SrCaF₂ (space group C2/m); optPBE-vdW; DOS near E_F (about ±0.4 eV): 0.461 states/eV per atom
RhNb (space group P2/m); r²SCAN; DOS near E_F (about ±0.4 eV): 0.928 states/eV per atom
In₂AlPd₉ (space group Immm); HSE; DOS near E_F (about ±0.4 eV): 0.277 states/eV per atom
Nb4Rh4Sn3Sb (space group P-43m), -1% biaxial strain in the (111) plane; HSE; DOS near E_F (about ±0.4 eV): 0.705 states/eV per atom; E_strain: 3.397 meV per atom; average in-plane normal stress (+ tensile, − compressive): -2.854 GPa
Sn₄AgZn₃Sc₄ (space group Imm2); N12; DOS near E_F (about ±0.4 eV): 0.439 states/eV per atom
Rh₆AlHf₂Sc₃ (space group Immm); AM05; DOS near E_F (about ±0.4 eV): 0.598 states/eV per atom
Y3MgPt4Sb4 (space group P-43m); r²SCAN; DOS near E_F (about ±0.4 eV): 0.275 states/eV per atom; isotropic shear modulus μ (Hill approximation): 47.83 GPa; aggregate Young's modulus Y (VRH): 124.6 GPa; frequency of the highest optical mode at Γ in the computed cell: 222.6 cm⁻¹; mixing enthalpy with respect to F4̄3m MgPtSb and F4̄3m YPtSb: 27.43 meV per atom; ν_VRH: 0.303
WSnSe3Te (space group P3m1); HSE; DOS near E_F (about ±0.4 eV): 0.300 states/eV per atom
Nb₂HfSnS₈ (space group P2/m); rVV10; DOS near E_F (about ±0.4 eV): 0.455 states/eV per atom
Hf4Al2Si3Ge (space group Cm); r²SCAN; DOS near E_F (about ±0.4 eV): 0.381 states/eV per atom; frequency of the highest optical mode at Γ in the computed cell: 440.7 cm⁻¹; mixing enthalpy with respect to Immm Hf₂AlSi₂ and Immm Hf₂AlGe₂: 3.953 meV per atom
IrO2 (space group P42/mnm); r²SCAN; DOS near E_F (about ±0.4 eV): 0.465 states/eV per atom; direction-averaged Drude plasma frequency: 3.909 eV; Drude ħω_p (ab-plane component): 4.232 eV; unscreened plasma frequency along c: 3.164 eV; mean ρ_0 × λ over crystal directions: 12.01 10⁻¹⁶ Ω m²; basal-plane ρλ: 10.67 10⁻¹⁶ Ω m²
In₂SbN (space group P4̄m2); LDA; DOS near E_F (about ±0.4 eV): 0.444 states/eV per atom
Ca3Ag2Zn (space group P2/m); GGA-PBEsol; DOS near E_F (about ±0.4 eV): 0.697 states/eV per atom
SnHgZn₂S₄ (space group Pmm2); MS0; DOS near E_F (about ±0.4 eV): 0.158 states/eV per atom
Ge₃Se₄ (space group Pbam); optB88-vdW; DOS near E_F (about ±0.4 eV): 0.261 states/eV per atom
Mo₃TiS₆Te₂ (space group P3m1), +3% isotropic strain within the (0001) plane; r²SCAN; DOS near E_F (about ±0.4 eV): 0.234 states/eV per atom
Zn₂PdTa₂Zr (space group I4mm); HSE; DOS near E_F (about ±0.4 eV): 0.642 states/eV per atom
Zn₆AuPdIr₄ (space group I4/mmm), [001] axis strained uniaxially by -1%; HSE; DOS near E_F (about ±0.4 eV): 0.278 states/eV per atom; E_strain: 0.681 meV per atom; tension-positive uniaxial stress: -1.675 GPa
Pt₅Ba (space group P6/mmm); GGA-PBEsol; DOS near E_F (about ±0.4 eV): 0.682 states/eV per atom
Pt₂Pd₆Zr (space group Immm); GGA-PBEsol; DOS near E_F (about ±0.4 eV): 0.874 states/eV per atom; isotropic shear modulus μ (Hill approximation): 76.02 GPa; aggregate Young's modulus Y (VRH): 204.2 GPa; frequency of the highest optical mode at Γ in the computed cell: 206.8 cm⁻¹; mixing enthalpy with respect to I4/mmm ZrPt₈ and I4/mmm ZrPd₈: -7.291 meV per atom; ν_VRH: 0.343
Mo₅WC₆ (space group P6̄m2); LDA; DOS near E_F (about ±0.4 eV): 0.220 states/eV per atom
Mg₂CaBa (space group C2/m); HSE; DOS near E_F (about ±0.4 eV): 0.782 states/eV per atom
RhCuW₄Ta₆ (space group I4/mmm); GGA-PBEsol; DOS near E_F (about ±0.4 eV): 0.733 states/eV per atom; isotropic shear modulus μ (Hill approximation): 77.69 GPa; aggregate Young's modulus Y (VRH): 211.0 GPa; frequency of the highest optical mode at Γ in the computed cell: 202.4 cm⁻¹; mixing enthalpy with respect to P4/mmm Ta₃W₂Cu and P4/mmm Ta₃W₂Rh: 7.984 meV per atom; ν_VRH: 0.358
Ti6Mn3TlCd2 (space group Cmmm); HISS+SOC; DOS near E_F (about ±0.4 eV): 0.475 states/eV per atom